Relaxed structures from a DFT study of NH3 adsorbed on Mo(321) precovered with 2.7 CH2CHCH2 per nm²

They can include metastable forms and reference structures, such as a clean host or a free molecule. Learned potentials proposed many of the starting structures, and made any amorphous part.

A slab (C9H18Mo66N), relaxed in rev-vdW-DF2 with the first 30 atoms held:
94
Lattice="9.9571 0 0 -1.9914 11.1768 0 0 0 25" pbc="T T F"
Mo 0 0 6
Mo 7.966 1.863 6
Mo 5.974 3.726 6
Mo 3.983 5.588 6
Mo 1.991 7.451 6
Mo 0 9.314 6
Mo 2.987 0.532 6.841
Mo 0.996 2.395 6.841
Mo 8.961 4.258 6.841
Mo 6.97 6.121 6.841
Mo 4.978 7.983 6.841
Mo 2.987 9.846 6.841
Mo 5.974 1.065 7.683
Mo 3.983 2.927 7.683
Mo 1.991 4.79 7.683
Mo 0 6.653 7.683
Mo 7.966 8.516 7.683
Mo 5.974 10.379 7.683
Mo 8.961 1.597 8.525
Mo 6.97 3.46 8.525
Mo 4.978 5.322 8.525
Mo 2.987 7.185 8.525
Mo 0.996 9.048 8.525
Mo -0.996 10.911 8.525
Mo 3.983 0.266 9.366
Mo 1.991 2.129 9.366
Mo 0 3.992 9.366
Mo 7.966 5.854 9.366
Mo 5.974 7.717 9.366
Mo 3.983 9.58 9.366
Mo 6.987 0.806 10.214
Mo 4.987 2.673 10.232
Mo 3.014 4.518 10.219
Mo 1.019 6.385 10.218
Mo -0.975 8.247 10.217
Mo 6.981 10.128 10.21
Mo 0.027 10.632 11.041
Mo 0.031 1.322 11.088
Mo 8.013 3.178 11.06
Mo 6.016 5.031 11.058
Mo 4.029 6.895 11.051
Mo 2.027 8.766 11.054
Mo 6.983 7.46 11.847
Mo 2.992 1.857 11.899
Mo 1.032 3.713 11.862
Mo -0.956 5.567 11.908
Mo 4.983 9.337 11.872
Mo 2.992 11.168 11.881
Mo 6.009 2.313 12.746
Mo 1.995 6.108 12.749
Mo 7.973 0.516 12.771
Mo -0.009 7.975 12.753
Mo 7.966 9.821 12.759
Mo 4.012 4.257 12.854
Mo 1.009 1.103 13.475
Mo 6.955 4.762 13.464
Mo 5.037 6.751 13.461
Mo 2.995 8.497 13.453
Mo 1.015 10.384 13.489
Mo 8.941 2.943 13.596
Mo 4.038 1.649 14.315
Mo 1.959 3.46 14.291
Mo -0.036 5.329 14.275
Mo 8.038 7.204 14.34
Mo 6.028 9.02 14.285
Mo 3.896 10.866 14.334
C 5.018 4.942 14.882
C 3.986 3.921 15.317
H 6.031 4.605 15.304
H 4.798 5.922 15.416
C 2.232 9.494 15.444
H 1.131 9.805 15.524
H 7.459 1.896 15.683
H 2.291 8.4 15.662
N 8.357 2.396 15.759
H 4.533 3.049 15.787
C 2.789 4.348 16.093
H 9.05 1.756 16.16
C 4.824 0.562 16.257
H 3.711 0.779 16.303
H 2.727 5.423 16.305
C -0.817 6.546 16.274
C -1.282 7.931 16.286
C 7.264 8.271 16.268
H -0.551 8.742 16.26
C 3.104 10.309 16.293
H 8.254 3.203 16.383
H 7.07 9.35 16.448
H 0.27 6.449 16.459
H 6.575 7.625 16.832
H 8.561 5.826 16.873
H 5.362 1.177 16.989
H 2.575 3.722 16.972
H 3.71 9.846 17.076

A slab (C9H18Mo66N), relaxed in rev-vdW-DF2 with the first 30 atoms held:
94
Lattice="9.9571 0 0 -1.9914 11.1768 0 0 0 25" pbc="T T F"
Mo 0 0 6
Mo 7.966 1.863 6
Mo 5.974 3.726 6
Mo 3.983 5.588 6
Mo 1.991 7.451 6
Mo 0 9.314 6
Mo 2.987 0.532 6.841
Mo 0.996 2.395 6.841
Mo 8.961 4.258 6.841
Mo 6.97 6.121 6.841
Mo 4.978 7.983 6.841
Mo 2.987 9.846 6.841
Mo 5.974 1.065 7.683
Mo 3.983 2.927 7.683
Mo 1.991 4.79 7.683
Mo 0 6.653 7.683
Mo 7.966 8.516 7.683
Mo 5.974 10.379 7.683
Mo 8.961 1.597 8.525
Mo 6.97 3.46 8.525
Mo 4.978 5.322 8.525
Mo 2.987 7.185 8.525
Mo 0.996 9.048 8.525
Mo -0.996 10.911 8.525
Mo 3.983 0.266 9.366
Mo 1.991 2.129 9.366
Mo 0 3.992 9.366
Mo 7.966 5.854 9.366
Mo 5.974 7.717 9.366
Mo 3.983 9.58 9.366
Mo 6.992 0.804 10.219
Mo 4.993 2.659 10.224
Mo 3.003 4.524 10.217
Mo 1.014 6.398 10.21
Mo -0.975 8.261 10.224
Mo 6.989 10.126 10.216
Mo 8.003 3.176 11.045
Mo 4.018 6.906 11.032
Mo 0.036 10.638 11.048
Mo 0.042 1.325 11.082
Mo 6.007 5.032 11.057
Mo 2.025 8.766 11.067
Mo 4.984 0.004 11.891
Mo 2.995 1.869 11.926
Mo 1 3.743 11.852
Mo 8.958 5.589 11.871
Mo 6.976 7.462 11.879
Mo 4.983 9.327 11.89
Mo 3.979 4.232 12.748
Mo 1.98 6.1 12.749
Mo 7.987 0.518 12.763
Mo 5.989 2.354 12.779
Mo -0.005 7.978 12.758
Mo 8.002 9.839 12.763
Mo 6.987 4.776 13.444
Mo 3.017 8.49 13.449
Mo 1.025 1.111 13.462
Mo 5.003 6.662 13.478
Mo 1.023 10.411 13.507
Mo 8.991 2.959 13.557
Mo 0.028 5.312 14.258
Mo 7.872 7.173 14.31
Mo 5.994 9.135 14.285
Mo 3.892 10.877 14.348
Mo 3.99 1.688 14.385
Mo 2.068 3.511 14.381
C 2.253 9.476 15.437
C 6.227 5.824 15.46
H 5.128 6.144 15.52
H 1.146 9.759 15.533
H 7.692 1.719 15.641
H 2.331 8.375 15.621
N 8.487 2.371 15.735
H 6.276 4.741 15.717
H 3.32 5.417 16.04
H 9.259 1.874 16.191
C 2.687 4.543 16.203
C 1.246 4.741 16.218
C 6.816 8.107 16.2
C 4.838 0.524 16.277
H 3.725 0.702 16.302
C 3.275 3.226 16.341
H 8.205 3.16 16.326
H 0.963 5.817 16.32
C 7.084 6.679 16.288
H 5.704 8.334 16.266
C 3.126 10.276 16.297
H 4.371 3.232 16.447
H 0.657 4.109 16.9
H 7.385 8.764 16.869
H 5.347 1.146 17.023
H 2.787 2.539 17.046
H 7.714 6.25 17.071
H 3.743 9.803 17.066

A slab (C9H18Mo66N), relaxed in rev-vdW-DF2 with the first 30 atoms held:
94
Lattice="9.9571 0 0 -1.9914 11.1768 0 0 0 25" pbc="T T F"
Mo 0 0 6
Mo 7.966 1.863 6
Mo 5.974 3.726 6
Mo 3.983 5.588 6
Mo 1.991 7.451 6
Mo 0 9.314 6
Mo 2.987 0.532 6.841
Mo 0.996 2.395 6.841
Mo 8.961 4.258 6.841
Mo 6.97 6.121 6.841
Mo 4.978 7.983 6.841
Mo 2.987 9.846 6.841
Mo 5.974 1.065 7.683
Mo 3.983 2.927 7.683
Mo 1.991 4.79 7.683
Mo 0 6.653 7.683
Mo 7.966 8.516 7.683
Mo 5.974 10.379 7.683
Mo 8.961 1.597 8.525
Mo 6.97 3.46 8.525
Mo 4.978 5.322 8.525
Mo 2.987 7.185 8.525
Mo 0.996 9.048 8.525
Mo -0.996 10.911 8.525
Mo 3.983 0.266 9.366
Mo 1.991 2.129 9.366
Mo 0 3.992 9.366
Mo 7.966 5.854 9.366
Mo 5.974 7.717 9.366
Mo 3.983 9.58 9.366
Mo 6.987 0.807 10.212
Mo 4.997 2.67 10.23
Mo 3.002 4.52 10.221
Mo 1.017 6.386 10.226
Mo -0.975 8.252 10.212
Mo 6.989 10.123 10.215
Mo 0.035 1.326 11.042
Mo 6.002 5.044 11.037
Mo 2.029 8.771 11.033
Mo 8.006 3.174 11.075
Mo 4.022 6.89 11.074
Mo 0.036 10.624 11.064
Mo 4.978 0.01 11.883
Mo 2.983 1.866 11.899
Mo 1.004 3.723 11.925
Mo -0.995 5.592 11.882
Mo 6.968 7.458 11.889
Mo 4.981 9.323 11.874
Mo 1.985 6.117 12.732
Mo 7.979 9.838 12.731
Mo 8.004 0.518 12.753
Mo 5.981 2.378 12.76
Mo 3.988 4.231 12.802
Mo 0.032 7.967 12.756
Mo 1.03 1.078 13.509
Mo 9.001 2.907 13.485
Mo 6.984 4.793 13.491
Mo 5.014 6.651 13.471
Mo 3.027 8.529 13.505
Mo 1.025 10.35 13.45
Mo 3.891 1.574 14.349
Mo -0.148 5.329 14.324
Mo 7.958 7.291 14.278
Mo 5.907 9.062 14.325
Mo 3.989 10.994 14.278
Mo 2.065 3.591 14.406
C 2.223 0.129 15.433
H 1.118 0.422 15.527
C 8.165 3.964 15.465
H 7.046 4.219 15.518
C 4.306 7.75 15.493
H 3.192 8.015 15.571
H 0.296 10.206 15.622
H 8.262 2.885 15.725
H 4.449 6.675 15.74
H 2.15 6.048 15.838
N 2.355 5.086 16.14
C 8.72 6.268 16.212
H 7.606 6.496 16.244
C 4.851 10.05 16.207
C 3.101 0.921 16.29
C 2.846 2.347 16.299
H 1.74 2.568 16.34
C 8.993 4.843 16.293
C 5.147 8.629 16.314
H 3.733 10.255 16.278
H 3.357 5.042 16.361
H -0.695 6.923 16.908
H 5.406 10.729 16.865
H 3.734 0.436 17.037
H 3.408 2.925 17.044
H 1.828 4.889 16.997
H -0.349 4.409 17.09
H 5.787 8.218 17.099

A slab (C9H18Mo66N), relaxed in rev-vdW-DF2 with the first 30 atoms held:
94
Lattice="9.9571 0 0 -1.9914 11.1768 0 0 0 25" pbc="T T F"
Mo 0 0 6
Mo 7.966 1.863 6
Mo 5.974 3.726 6
Mo 3.983 5.588 6
Mo 1.991 7.451 6
Mo 0 9.314 6
Mo 2.987 0.532 6.841
Mo 0.996 2.395 6.841
Mo 8.961 4.258 6.841
Mo 6.97 6.121 6.841
Mo 4.978 7.983 6.841
Mo 2.987 9.846 6.841
Mo 5.974 1.065 7.683
Mo 3.983 2.927 7.683
Mo 1.991 4.79 7.683
Mo 0 6.653 7.683
Mo 7.966 8.516 7.683
Mo 5.974 10.379 7.683
Mo 8.961 1.597 8.525
Mo 6.97 3.46 8.525
Mo 4.978 5.322 8.525
Mo 2.987 7.185 8.525
Mo 0.996 9.048 8.525
Mo -0.996 10.911 8.525
Mo 3.983 0.266 9.366
Mo 1.991 2.129 9.366
Mo 0 3.992 9.366
Mo 7.966 5.854 9.366
Mo 5.974 7.717 9.366
Mo 3.983 9.58 9.366
Mo 6.993 0.801 10.224
Mo 4.983 2.677 10.237
Mo 3.011 4.519 10.218
Mo 1.012 6.387 10.217
Mo -0.974 8.261 10.21
Mo 6.988 10.121 10.212
Mo 7.994 3.178 11.044
Mo 4.019 6.884 11.028
Mo 0.037 10.634 11.036
Mo 0.041 1.312 11.079
Mo 6.005 5.033 11.074
Mo 2.031 8.763 11.055
Mo 2.992 1.876 11.917
Mo 1.015 3.733 11.897
Mo -0.988 5.58 11.865
Mo 7 7.445 11.889
Mo 4.998 9.3 11.885
Mo 2.997 11.174 11.88
Mo 6.035 2.324 12.749
Mo 0.006 7.968 12.735
Mo 7.981 0.495 12.77
Mo 2.013 6.108 12.752
Mo 7.971 9.84 12.776
Mo 4.001 4.256 12.908
Mo 3.006 8.496 13.448
Mo 1.049 1.053 13.483
Mo 8.968 2.947 13.493
Mo 6.974 4.775 13.49
Mo 5.013 6.74 13.523
Mo 1.008 10.361 13.491
Mo 8.001 7.204 14.221
Mo 4.048 1.66 14.294
Mo -0.058 5.44 14.288
Mo 6.071 9.034 14.338
Mo 3.879 10.879 14.306
Mo 1.814 3.482 14.392
C 5.06 4.988 15.051
C 4.035 3.875 15.169
C 0.189 2.118 15.443
H 6.089 4.591 15.36
C 2.213 9.469 15.441
H 9.013 2.318 15.489
H 1.104 9.755 15.522
H 0.339 1.025 15.643
H 4.603 3.01 15.661
C 4.774 6.3 15.677
H 2.276 8.385 15.688
H 3.266 4.18 15.921
H 3.76 6.412 16.081
C 4.803 0.562 16.229
C 0.66 4.403 16.238
H -0.459 4.609 16.243
H 3.689 0.794 16.258
C 0.969 2.983 16.328
C 3.079 10.313 16.27
H 5.551 6.647 16.373
N 6.485 9.836 16.444
H 7.502 9.968 16.476
H 6.04 10.751 16.583
H 5.349 1.184 16.95
H 1.167 5.068 16.95
H 1.583 2.562 17.131
H 3.678 9.858 17.067
H 6.218 9.218 17.216
